Calculated properties

At the HISS level, interstitial O in amorphous InGaZnO4 (at a site where it rests at charge 0 as a peroxide ion, with O bonded to Zn at 1.95 Å, Zn at 2.06 Å, and O bonded to Ga at 1.90 Å, In at 2.32 Å) (remark: a learned potential made the glass; not checked against measurements, and a related check on crystals missed; a single hole may be bound too weakly; one site in one model) shows an effective two-electron correlation energy (U_eff) of -1.97 eV.

According to HISS, a C3≡Si• dangling bond near the SiO2/4H-SiC(1-100) interface (0.4 Å on the 4H-SiC side of interface 2) (remark: one site in one model; a nearby site is lower; a lower state of another sort isn't counted; the same calculation in HSE06 failed its lab check) has an effective U for charge state 0 of 0.63 eV.

According to DD-PBE0, an O2 molecule at an interstitial site in amorphous InGaZnO with an In:Ga:Zn ratio of 1:2:1 (adjacent to a void, where the charge 0 state is a triplet O2 molecule with no metal bound to either O) (remark: a learned potential made the glass; not checked against measurements, and a related check on crystals missed; one site in one model) has an effective two-electron correlation energy (U_eff) of 0.40 eV.

According to HSE06, interstitial H near the interface of amorphous SiO2 on amorphous InGaZnO4 (model 2) (5.0 Å into the amorphous SiO2 from interface 2, bonded to 1 O at charge +1, bonded to 1 Si at charge -1) (remark: one site in one model; this method missed its lab check) has an effective U for charge state 0 of -3.46 eV.

At the HSE06 level, V_N near the Si3N4/GaN interface on the polar faces of GaN (interface 2, GaN (000-1) (N face)/amorphous Si3N4, d = 5.3 Å into the Si3N4, site bonded to 3 Si atoms) (remark: one site in one model; includes a wider rearrangement of the stack; the defect moves or rebonds away from this site; not converged with the cell's size; this method missed its lab check) shows an effective U for charge state +2 of -0.88 eV.

At the HISS level, O at an interstitial site in amorphous In-Zn oxide (In:Zn = 5:1 at. ratio) (peroxo species when q = 0, r(O–In) = 2.12, 2.19 Å and, for the partner atom, r(O′–In) = 2.18, 2.42 Å) (remark: a learned potential made the glass; not checked against measurements, and a related check on crystals missed; a single hole may be bound too weakly; one site in one model) shows an effective two-electron correlation energy (U_eff) of -1.40 eV.

According to HSE06 (relaxed in HSE06), a peroxide defect (q = +2) formed by hole self-trapping in amorphous In-Ga oxide with In:Ga = 1:5 (on atoms no more than a few Å from an O site at the VB top that originally had Ga–O bonds of 1.82 and 2.07 Å and one In–O bond of 2.08 Å) (remark: a learned potential made the glass; not checked against measurements, and a related check on crystals missed; one site in one model; a lower form of another sort isn't counted) has an effective two-electron correlation energy (U_eff) of -0.18 eV.

At the DD-PBE0 level, interstitial oxygen in amorphous indium gallium zinc oxide (In:Ga:Zn = 1:3:6) (at a site where it rests at charge 0 as a peroxide ion, with O bonded to Ga at 1.95 Å, Zn at 2.00 Å, Zn at 2.23 Å, and O bonded to In at 2.31 Å, In at 2.36 Å) (remark: a learned potential made the glass; not checked against measurements, and a related check on crystals missed; a single hole may be bound too weakly; one site in one model; includes a lasting rearrangement of the glass) shows an effective two-electron correlation energy (U_eff) of -0.88 eV.